Calculated properties

At the B3LYP-D4/C-PCM with no outer waters level, [Pt(C2H4NO2)2]⁰(aq) (square planar, singlet, ligand bound by 2 amine N and 2 carboxyl O; ligand, in any protonation state: glycinate) shows a N-H bond length of the most positive H of 1.025 Å, a zero-point energy of 376.1 kJ/mol and a coordination number of Pt of 4.